formula & space group & system & functional & remark & result \\
\hline
Mo atom inserted into amorphous Sc2O3 & - & charge state q = +4, lowest-energy site per supercell, averaged over supercells & r²SCAN & a learned potential made the glass & net Bader charge of Mo 2.27 e; net spin moment 2 Bohr magnetons \\
W & Im-3m & V on W's site at the 1/2⟨111⟩ 71° mixed dislocation, Burgers vector 1/2⟨111⟩, line along ⟨111⟩, glide plane (110), one defect per 8.2 Å of line & r2SCAN on PBEsol geometries & this method missed its lab check & segregation energy to the dislocation, sign chosen so that positive means attraction 0.43 eV \\
gaseous HfBr(NMe2)3 & - & name: bromotris(dimethylamido)hafnium & binary-encounter-Bethe (BEB) theory on G0W0 levels//ωB97X-D3(BJ) & not checked against measurements & maximum total ionisation cross section by electron impact 35.3 Å²; peak position of the electron-impact ionization cross section 70 eV \\
the aqueous equilibrium [Al(C2H4NO2)(H2O)4]²⁺ + C2H4NO2⁻ ⇌ [Al(C2H4NO2)2(H2O)2]⁺ + 2 H2O & - & ligand, in any protonation state: glycinate & r2SCAN-D4/SMD//B3LYP-D4 with no outer waters & the same calculation in ωB97M-V/SMD missed its lab check; the method's mean absolute error on like measurements is 10.1 log units & lg K for complex formation at 25 °C 16.9 \\
amorphous phase of In-Ga-Zn-O with 3:2:1 cation stoichiometry & - & O atom (bonded to 2 In and 1 Ga; 3.01 Å from the defect) at interstitial H (charge +1; as a hydroxyl; nearest metals Ga at 2.4 Å, In at 2.5 Å, In at 2.8 Å, In at 2.9 Å and In at 3.0 Å) & r²SCAN & such values missed their lab check; a learned potential made the glass & C_Q(¹⁷O) 4.64 MHz; η_Q 0.65 \\
the gas-phase protolysis Sn(CH3)4 + HBr → Sn(CH3)3Br + CH4 & - & - & PW6B95-D3(BJ)//ωB97X-D3(BJ) & - & molar reaction enthalpy Δ_rH at T = 298 K -148.4 kJ mol⁻¹ \\
monoclinic hafnium(IV) oxide & P21/c & Cu interstitial defect complexed with a Si substitutional on Hf, spin-1/2 center with charge +2 and roughly C1 symmetry & r2SCAN on HSE06 geometries & - & net spin magnetization summed over all Cu sites 0.60 electrons; net spin magnetization summed over all Hf sites -0.01 electrons; net spin magnetization summed over all O sites 0.41 electrons; net spin magnetization summed over all Si sites 0.00 electrons \\
clean anatase TiO2(101) & - & surface Ti atom (bonded to 5 O, and to Cl of the adsorbate; 0.7 Å below the adsorbate-free surface's top heavy atom) beside intact adsorbed AlMe2Cl, adsorbate coverage of 0.86 per nm² & r2SCAN+rVV10 & - & Ti-O bond length (min) 1.82 angstrom; d_max(Ti–O) 2.08 angstrom; surface–adsorbate Ti–Cl bond length 2.57 angstrom \\